SnPb4Se5 in No. 139, (100) slab, 6.6 Å thin film by PBE => workfunction 3.96 eV
GaLi2PTe, slab model of the (110) surface, thickness ≈ 10 Å, indices referred to the ordered cell, Cu substituted for the outermost Li by revPBE => workfunction 4.75 eV
AgCuAl2, (110) film, about 8 Å thick by r2SCAN => workfunction 4.37 eV
ordered Hf0.5Zr0.5H2 in No. 12, (010) slab, 7.0 Å thin film by PBEsol => workfunction 2.26 eV
hcp Hf in P63/mmc, (11-20) surface, 6.4 Å film by PBE => workfunction 3.15 eV; vs expt.: Hf (P63/mmc): work function 3.53 eV (thermal work function, thermionic)
SnCuO2 in No. 99, two-dimensional structure, 1 layer thick by PBE+D3(BJ) => workfunction 5.09 eV
Co2P in Pnma, (010) surface, 3.5 Å film by PBEsol => workfunction 4.90 eV
As2Te3, S_As center (3-fold site) in a sheet, S doping level: 8.33% by optB86b-vdW => workfunction 4.78 eV
fcc Sr, (001) slab, 15.0 Å thin film by HSE06 => workfunction 2.60 eV; vs expt.: Sr (fcc, Fm-3m): work function 2.59 eV
CoRh in No. 166, (11-20) slab, 6.5 Å thin film by PBEsol => workfunction 4.56 eV
C40 VSi2 in No. 181, (0001) slab, 8.5 Å thin film by PW91 => workfunction 4.17 eV; vs expt.: VSi2 (P6222): work function 3.2 eV (298 K)
PdAu, (001) film, about 12 Å thick ({111} on the underlying cubic axes), with Pt for the outermost Pd by revPBE => workfunction 5.37 eV
WTe2, In_W center in a sheet, In doping level: 14.3% by PBE => workfunction 4.68 eV
ordered HfAsBr0.5I0.5 in No. 25, two-dimensional structure, 2 monolayers by PBE+D3(BJ) (remark: doubtful) => workfunction 5.09 eV
AlB2-type VB2 in P6/mmm, (11-20) surface, 6.0 Å film by LDA => workfunction 5.76 eV; vs expt.: VB2 (P6/mmm): work function 4.03 eV (298 K)
PdFe in No. 194, (10-10) slab, 9.3 Å thin film by PBEsol => workfunction 4.90 eV